First-principles data

| Crystal | Symmetry | Method | Result |
|---|---|---|---|
| Ba2Ag3Al4Ge | P-4m2 | r²SCAN | states at the Fermi level per eV per atom of its element (Ba 5d) 0.81; states at the Fermi level per eV per atom of its element (Ag 4d) 0.083; states at the Fermi level per eV per atom of its element (Al 3p) 0.68; states at the Fermi level per eV per atom of its element (Ge 4s) 0.087; states at the Fermi level per eV per atom of its element (Ge 4p) 0.42 |
| LaCu11Al | C2/m, no. 12 | r²SCAN | states at the Fermi level per eV per atom of its element (La 5d) 0.78; states at the Fermi level per eV per atom of its element (La 4f) 0.067; states at the Fermi level per eV per atom of its element (Cu 3d) 0.094; states at the Fermi level per eV per atom of its element (Al 3p) 0.52 |
| YbSc2Bi | Cmcm | r2SCAN+rVV10 | states at the Fermi level per eV per atom of its element (Yb 5d) 0.25; states at the Fermi level per eV per atom of its element (Yb 4f) 0.89; states at the Fermi level per eV per atom of its element (Sc 3d) 0.60; states at the Fermi level per eV per atom of its element (Bi 6s) 0.004; states at the Fermi level per eV per atom of its element (Bi 6p) 0.081 |
| YBCO-247 (Ba4Y2Cu7O15) | - | r²SCAN | states at the Fermi level per eV per atom of its element (Ba 5d) 0.013; states at the Fermi level per eV per atom of its element (Y 4d) 0.008; states at the Fermi level per eV per atom of its element (Cu 3d) 0.29; states at the Fermi level per eV per atom of its element (O 2p) 0.17 |
| ZrSiSe | P4/nmm | r²SCAN | states at the Fermi level per eV per atom of its element (Zr 4d) 0.15; states at the Fermi level per eV per atom of its element (Si 3p) 0.046; states at the Fermi level per eV per atom of its element (Se 4p) 0.033 |
| YPdTl | P-62m, no. 189 | r²SCAN | states at the Fermi level per eV per atom of its element (Y 4d) 1.05; states at the Fermi level per eV per atom of its element (Pd 4d) 0.18; states at the Fermi level per eV per atom of its element (Tl 6s) 0.026; states at the Fermi level per eV per atom of its element (Tl 6p) 0.78 |
| LiPd2In | I4/mmm, no. 139 | r²SCAN | states at the Fermi level per eV per atom of its element (Pd 4d) 0.12; states at the Fermi level per eV per atom of its element (In 5s) 0.063; states at the Fermi level per eV per atom of its element (In 5p) 0.43 |
| Mn2FeIr | I-4m2, no. 119 | r²SCAN | states at the Fermi level per eV per atom of its element (Mn 3d) 0.25; states at the Fermi level per eV per atom of its element (Fe 3d) 0.53; states at the Fermi level per eV per atom of its element (Ir 5d) 0.22 |
| NaNi4P3 | P4/mmm | r²SCAN | states at the Fermi level per eV per atom of its element (Ni 3d) 0.72; states at the Fermi level per eV per atom of its element (P 3p) 0.44 |
| BaSrCa2Au | P4/mmm | r²SCAN | states at the Fermi level per eV per atom of its element (Ba 5d) 0.95; states at the Fermi level per eV per atom of its element (Sr 4d) 0.84; states at the Fermi level per eV per atom of its element (Ca 3d) 0.38; states at the Fermi level per eV per atom of its element (Au 5d) 0.028 |
| TaCo2Pd | P4/mmm, no. 123 | r²SCAN | states at the Fermi level per eV per atom of its element (Ta 5d) 0.10; states at the Fermi level per eV per atom of its element (Co 3d) 0.35; states at the Fermi level per eV per atom of its element (Pd 4d) 0.087 |
| NdTe2Se | Cmcm, no. 63 | r2SCAN+rVV10 | states at the Fermi level per eV per atom of its element (Nd 5d) 0.026; states at the Fermi level per eV per atom of its element (Te 5s) 0.025; states at the Fermi level per eV per atom of its element (Te 5p) 0.25; states at the Fermi level per eV per atom of its element (Se 4p) 0.024 |
| BaZn2Sn2 | I4/mmm, no. 139 | r²SCAN | states at the Fermi level per eV per atom of its element (Ba 5d) 0.28; states at the Fermi level per eV per atom of its element (Zn 3d) 0.007; states at the Fermi level per eV per atom of its element (Sn 5s) 0.058; states at the Fermi level per eV per atom of its element (Sn 5p) 0.39 |
| ErP | Fm-3m | r²SCAN | states at the Fermi level per eV per atom of its element (Er 5d) 0.076; states at the Fermi level per eV per atom of its element (P 3p) 0.078 |
| Ba2In2Ga | C2/m, no. 12 | r²SCAN | states at the Fermi level per eV per atom of its element (Ba 5d) 0.52; states at the Fermi level per eV per atom of its element (In 5s) 0.016; states at the Fermi level per eV per atom of its element (In 5p) 0.50; states at the Fermi level per eV per atom of its element (Ga 4s) 0.004; states at the Fermi level per eV per atom of its element (Ga 4p) 0.50 |
| Hf2Co3Ga | P6_3/mmc, no. 194 | r²SCAN | states at the Fermi level per eV per atom of its element (Hf 5d) 0.38; states at the Fermi level per eV per atom of its element (Co 3d) 0.45; states at the Fermi level per eV per atom of its element (Ga 4s) 0.006; states at the Fermi level per eV per atom of its element (Ga 4p) 0.17 |
| BaLa2Co3O9 | Cm, no. 8 | r2SCAN+U | states at the Fermi level per eV per atom of its element (Ba 5d) 0.001; states at the Fermi level per eV per atom of its element (La 5d) 0.002; states at the Fermi level per eV per atom of its element (La 4f) 0.001; states at the Fermi level per eV per atom of its element (Co 3d) 0.11; states at the Fermi level per eV per atom of its element (O 2p) 0.074 |
| Ti4CrCo3 | P4/mmm | r²SCAN | states at the Fermi level per eV per atom of its element (Ti 3d) 0.60; states at the Fermi level per eV per atom of its element (Cr 3d) 0.58; states at the Fermi level per eV per atom of its element (Co 3d) 0.18 |
| SrAgF6 | R-3m, no. 166 | r²SCAN | states at the Fermi level per eV per atom of its element (Ag 4d) 0.69; states at the Fermi level per eV per atom of its element (Sr 4d) 0.011; states at the Fermi level per eV per atom of its element (F 2p) 0.21 |
| La8Bi5As | I-4, no. 82 | r2SCAN+rVV10 | states at the Fermi level per eV per atom of its element (La 5d) 1.31; states at the Fermi level per eV per atom of its element (La 4f) 0.10; states at the Fermi level per eV per atom of its element (Bi 6s) 0.008; states at the Fermi level per eV per atom of its element (Bi 6p) 0.11; states at the Fermi level per eV per atom of its element (As 4s) 0.008; states at the Fermi level per eV per atom of its element (As 4p) 0.095 |
| Zr5ZnSb3 | P6_3/mcm, no. 193 | r²SCAN | states at the Fermi level per eV per atom of its element (Zr 4d) 0.63; states at the Fermi level per eV per atom of its element (Zn 3d) 0.015; states at the Fermi level per eV per atom of its element (Sb 5s) 0.010; states at the Fermi level per eV per atom of its element (Sb 5p) 0.074 |
| Ba2Mg6Au3 | P-62m, no. 189 | r²SCAN | states at the Fermi level per eV per atom of its element (Ba 5d) 0.99; states at the Fermi level per eV per atom of its element (Au 5d) 0.042 |
| Pd14AuGe | Amm2, no. 38 | r²SCAN | states at the Fermi level per eV per atom of its element (Pd 4d) 1.26; states at the Fermi level per eV per atom of its element (Au 5d) 0.23; states at the Fermi level per eV per atom of its element (Ge 4s) 0.12; states at the Fermi level per eV per atom of its element (Ge 4p) 0.24 |
| DyCu2Si2 | I4/mmm | r²SCAN | states at the Fermi level per eV per atom of its element (Dy 5d) 0.38; states at the Fermi level per eV per atom of its element (Cu 3d) 0.082; states at the Fermi level per eV per atom of its element (Si 3p) 0.23 |
| C40 NbGe2 | - | r²SCAN | states at the Fermi level per eV per atom of its element (Nb 4d) 0.99; states at the Fermi level per eV per atom of its element (Ge 4s) 0.033; states at the Fermi level per eV per atom of its element (Ge 4p) 0.16 |
| BaTl4 | C2/m, no. 12 | r²SCAN | states at the Fermi level per eV per atom of its element (Ba 5d) 0.37; states at the Fermi level per eV per atom of its element (Tl 6s) 0.060; states at the Fermi level per eV per atom of its element (Tl 6p) 0.33 |
| Ta2Mo | P4/mmm, no. 123 | r²SCAN | states at the Fermi level per eV per atom of its element (Ta 5d) 0.71; states at the Fermi level per eV per atom of its element (Mo 4d) 0.76 |
| AgBiTe2 | R-3m, no. 166 | r2SCAN+rVV10 | states at the Fermi level per eV per atom of its element (Ag 4d) 0.012; states at the Fermi level per eV per atom of its element (Bi 6s) 0.008; states at the Fermi level per eV per atom of its element (Bi 6p) 0.023; states at the Fermi level per eV per atom of its element (Te 5s) 0.001; states at the Fermi level per eV per atom of its element (Te 5p) 0.041 |
| SrLaIn2 | Pmmm | r²SCAN | states at the Fermi level per eV per atom of its element (Sr 4d) 0.25; states at the Fermi level per eV per atom of its element (La 5d) 0.64; states at the Fermi level per eV per atom of its element (La 4f) 0.075; states at the Fermi level per eV per atom of its element (In 5s) 0.034; states at the Fermi level per eV per atom of its element (In 5p) 0.38 |
| PdAsSe3 | P2_1/m, no. 11 | r2SCAN+rVV10 | states at the Fermi level per eV per atom of its element (Pd 4d) 0.95; states at the Fermi level per eV per atom of its element (As 4s) 0.11; states at the Fermi level per eV per atom of its element (As 4p) 0.30; states at the Fermi level per eV per atom of its element (Se 4p) 0.71 |
| Hf4Ni3Al16 | P4/mmm, no. 123 | r²SCAN | states at the Fermi level per eV per atom of its element (Hf 5d) 0.74; states at the Fermi level per eV per atom of its element (Ni 3d) 0.34; states at the Fermi level per eV per atom of its element (Al 3p) 0.19 |
| AgRhIrO6 | P-31c, no. 163 | r²SCAN | states at the Fermi level per eV per atom of its element (Ag 4d) 0.53; states at the Fermi level per eV per atom of its element (Rh 4d) 1.18; states at the Fermi level per eV per atom of its element (Ir 5d) 0.81; states at the Fermi level per eV per atom of its element (O 2p) 0.41 |